CCSD(T)//ωB97X-D3(BJ) run on the gas-phase dissociation ZnEtF → ZnF + C2H5 (remark: not checked against measurements) finished: dissociation energy at 0 K = 3.14 eV
harmonic transition-state theory on RPBE//rev-vdW-DF2 run on H loss from cyclo[CCH₂CH₂CHCHCHCH₂CH]* to the surface, giving cyclo[CCCH₂CH₂CHCHCHCH₂]* + H*, on Al/Ir-terminated IrAl(110) finished: base-10 logarithm of the forward reaction rate constant in s⁻¹ at 200 °C = 13.0, base-10 logarithm of the forward reaction rate constant in s⁻¹ at 300 °C = 13.1, base-10 logarithm of the forward reaction rate constant in s⁻¹ at 400 °C = 13.1, log10 of the backward rate constant in site⁻¹ s⁻¹ at 300 °C and unit coverages = 6.4
rev-vdW-DF2 run on Co(Me-amd) adsorbed on Co(0001), Me-amd: N,N'-dimethylacetamidinate (remark: this method missed its lab check) finished: ΔE_form (ref. Co(s), CH₄(g), NH₃(g), H₂(g)) = 4.17 eV
r²SCAN on HSE06 geometries run on IGZO (InGaZnO₄) (#10), point defect P_O, Ga and Zn ordered in rows, charge 0, spin 1/2, on the O site with 2 Ga and 2 Zn at a mean 2.03 Å, about Cs symmetry, nucleus: O with 1 Ga at 1.84 Å and 2 Zn at 1.95 to 1.98 Å, 2.87 Å from the atom with the most spin, mean of 2 alike (remark: this charge is never the stable one) finished: quadrupolar coupling constant χ of oxygen-17 = 4.66 MHz, ∫(ρ↑ − ρ↓) dV over the atom's Voronoi cell = 0.079 electrons
PBE0-D3(BJ) run on gas-phase reaction Ge(thd)2 → Ge(thd) + thd, thd: 2,2,6,6-tetramethyl-3,5-heptanedionato finished: shortest Ge-O bond length to the leaving ligand in the reactant = 1.946 Å, r_max(Ge–O), leaving ligand, reactant = 2.158 Å, Σ(Wiberg-Mayer bond orders) to the leaving ligand = 0.92, atoms-in-molecules (AIM) charge on the leaving ligand in the reactant = -0.71 e, electronic dissociation energy with fragments kept at their geometries in the reactant = 422 kJ/mol
HSE06 (partly with r²SCAN force constants) + T-matrix and Boltzmann transport run on 3C-SiC (F-43m), Al on C's site, charge +3, 2 unpaired electrons, Al relaxed off the site, like an interstitial beside a vacancy, no free-carrier scattering, 1e20 defects/cm³ (remark: the same calculation in r2SCAN missed its lab check on dopants that give free carriers; the defect's scattering is probably a little low; leaves out scattering by the defect's spin or reorientation; may not be converged in the phonon mesh; from a small supercell, whose images affect the defect strongly) finished: decrease in the lattice contribution to the thermal conductivity at 300 K = 67 %, added lattice thermal resistivity Δ(1/κL) at 300 K = 3.8 m K/kW
binary-encounter-Bethe (BEB) theory on Hartree-Fock orbitals with an ωB97M-V threshold run on gaseous AlH3(NMe3), name: trihydrido(trimethylamine)aluminium (remark: not checked against measurements) finished: σ_ion (total, electron impact, 70 eV) = 14.5 Å², σ_ion (total, electron impact, 100 eV) = 13.9 Å², σ_ion (total, electron impact, 200 eV) = 10.8 Å², σ_ion (total, electron impact, 500 eV) = 6.20 Å², σ_ion (total, electron impact, 1000 eV) = 3.73 Å²
RPBE//rev-vdW-DF2 run on the reaction cyclo[CCHCH(O)CHCHCH]* + O* → cyclo[CCCH(O)CHCHCH]* + OH* on Mo(110) (remark: not checked against measurements) finished: ΔrE for separately adsorbed species = 1.07 eV
unimolecular rate theory on ωB97M(2)//PBE0-D3(BJ) run on gaseous Al(CH3CH(CH2)CH3)2(MeCp), 10 Pa in 100 Pa of N2 (remark: the same calculation in ωB97M-V missed its lab check on main-group rates) finished: log10 k_uni (k_uni in s⁻¹, summed over all one-step decomposition channels) at 100 °C = -7.4, log10 k_uni (k_uni in s⁻¹, summed over all one-step decomposition channels) at 200 °C = -3.1, log10 k_uni (k_uni in s⁻¹, summed over all one-step decomposition channels) at 300 °C = -0.3, log10 k_uni (k_uni in s⁻¹, summed over all one-step decomposition channels) at 400 °C = 1.7, temperature needed for one-step unimolecular decomposition at a total rate of 0.01 s⁻¹ = 235 °C
rev-vdW-DF2 run on CCHCHCHC surface species on a Mo₃Si(110) slab with silicon termination (remark: this method missed its lab check) finished: formation energy (reference species: CH₄(g), H₂(g)) = 6.04 eV
scalar-relativistic CCSD(T) run on neutral P atom interacting with a neutral Tc atom in vacuum, lowest electronic state found, head-on collision, by centre-of-mass energy (remark: not checked against measurements) finished: minimum approach distance at an energy of 1000 eV = 0.532 Å, minimum approach distance at an energy of 3000 eV = 0.3615 Å
transition-state theory on r²SCAN+rVV10 run on disordered RuO₂ layer on Ru(0001), with 3.8 OH per nm² (a model of ruthenium's native oxide), reaction [C4H12NSi]* + Ru(tmm)(CO)3 → [C4H12NSi]Ru(tmm)(CO)2* + CO (Ru(tmm)(CO)3 = tricarbonyl(trimethylenemethane)ruthenium) at a full inhibitor layer of bis(dimethylamino)dimethylsilane (bound by SiMe2(NMe2)2 + H* → SiC4H12N* + C2H7N; 1.9 per nm²), less one molecule per cell,, 1.57 nm² cell, gas at 10 Pa (remark: not checked against measurements; an unconfirmed saddle; one patch of a glass that a learned potential made; with estimated vibrations) finished: log10 of the prefactor of the reaction from the adsorbed state in s⁻¹ at 250 °C = 12.4, decadic logarithm of the rate coefficient in s⁻¹ for reaction out of the adsorbed state at 250 °C = -7.1
LAK on r²SCAN geometries run on amorphous oxide with a metal composition of In:Ga:Zn = 1:2:1, O atom (bonded to 1 Ga and 3 Zn at 1.93 to 2.02 Å), defect-free, quenched sample 4 (remark: such values missed their lab check; a learned potential made the glass) finished: oxygen-17 quadrupolar coupling C_Q = 1.43 MHz
r2SCAN run on H_i near the SiO₂/4H-SiC(11̄00) interface, 5.6 Å into the amorphous SiO2 from interface 2, bonded to 1 O at charge +1, bonded to 1 Si at charge -1 (remark: one site in one model; shallow levels aren't counted) finished: equilibrium charge state for EF = E_VBM of 4H-SiC = 1 e, lowest-formation-energy charge state at the 4H-SiC conduction band minimum = -1 e
PBEsol run on Ti-substituted Pca2₁ ZrO₂, 9.38% of cation sites, stress-free, one quasi-random Zr29Ti3O64 cell, single domain, axis 1 the long one and 3 along the polarization as counted from fluorite (remark: not checked against measurements) finished: piezoelectric coefficient e33 = -2.61 C/m2, piezoelectric coefficient e31 = -3.68 C/m2, piezoelectric coefficient e32 = -2.97 C/m2, piezoelectric coefficient e15 = -0.54 C/m2, piezoelectric coefficient e24 = 0.63 C/m2
DD-r²SCAN run on alpha-quartz silica (#154), B_Si-C_Si pair, in its lowest form at each charge (remark: the pair may not be bound; its two charges lie on unlike sites or axes; not checked against measurements) finished: charge-state transition level (0/-) referenced to the VBM = 4.99 eV, ∂(ε(0/-1) − E_VBM)/∂P = -235 meV/GPa, d(EC − ET)/dp, 0/-1 level = 364 meV/GPa
optB88-vdW//r²SCAN+rVV10 run on bare Ru(0001), reaction Ru(tmm)(CO)3 → Ru(tmm)(CO)2* + CO* (Ru(tmm)(CO)3 = tricarbonyl(trimethylenemethane)ruthenium) at a full inhibitor layer of 1,2,4-triazole (bound by triazole → C2H3N3*; 3.8 per nm²), 1.57 nm² cell (remark: not checked against measurements; an unconfirmed saddle; the inhibitors move aside, over an unknown barrier) finished: transition-state level, with the zero of energy at the separated reactants = 0.24 eV, activation barrier from the adsorbed state = 1.02 eV, ΔETS, inhibited minus uninhibited surface, each at its best site = 3.39 eV
LDA run on a (111) superlattice of perovskite SrTiO3 and CaTiO3, 1 and 3 cation planes in turn, stress-free, space group P21, pseudocubic axes a ≤ b ≤ c (remark: not checked against measurements; functionals disagree on how polar it is; the cell is polar, so this may be a frozen ferroelectric's response; omits the quantum motion that keeps real SrTiO3 non-polar) finished: formal-charge ionic polarization = 3.2 μC/cm2
LAK on r²SCAN geometries run on amorphous In-Zn oxide (In:Zn = 5:1), In atom (bonded to 6 O; 2.92 Å from the defect) at interstitial H (charge +1; as a hydroxyl; nearest metals Zn at 2.2 Å, In at 2.5 Å, In at 2.5 Å, Zn at 2.7 Å and In at 2.8 Å) (remark: such values missed their lab check, which had only other elements; a learned potential made the glass) finished: ¹¹⁵In NQCC (C_Q) = 110 MHz
scalar-relativistic CCSD(T) run on neutral Cr atom interacting with a neutral Te atom in vacuum, lowest electronic state found, classical scattering by the repulsive part of the potential, by centre-of-mass energy (remark: not checked against measurements) finished: transport cross-section σtr at E = 100 eV = 4.65 Å²
optB88-vdW//r²SCAN+rVV10 run on clean (100) surface of TiN, reaction [CH3O]* + Ru(EtCp)2 → EtCp* + [CH3O]Ru(EtCp) (Ru(EtCp)2 = bis(ethylcyclopentadienyl)ruthenium) at a full inhibitor layer of trimethoxy(propyl)silane (bound by Si(nPr)(OMe)3 → SiC5H13O2* + CH3O*; 1.7 per nm²), 1.78 nm² cell (remark: not checked against measurements; from a constrained structure, not a true saddle) finished: transition-state level, with the zero of energy at the separated reactants = 5.24 eV
optB88-vdW//r²SCAN+rVV10 run on bare W(110) surface, HfCl4 adsorbed on a full inhibitor layer of hexanethiol (bound by HexSH → C6H13S* + ½ H2; 6.1 per nm²), 1.48 nm² cell (remark: not checked against measurements) finished: adsorption energy for molecular (undissociated) adsorption, negative if favourable = -0.33 eV
ωB97M-V//ωB97X-D3(BJ) run on gas-phase release of a singly charged iodine cation from SnBrI⁺ to form SnBr (remark: not checked against measurements) finished: dissociation energy D_0 = 3.85 eV
PBEsol ΔSCF on r²SCAN+rVV10 geometries run on bare RuAl (110) substrate, surface Ru atom (bonded to 6 Al and 4 Ru, and to Si of the adsorbate; level with the adsorbate-free surface's top heavy atom) beside intact adsorbed Si(OEt)4, coverage 1.00 per nm² (remark: its lab check passed, but had no case like this; its calibration, in a metal, may not carry over; at best metastable, as a reacted form is lower) finished: BE(Ru 3d5/2) relative to the Fermi edge with single-line experimental calibration = 278.73 eV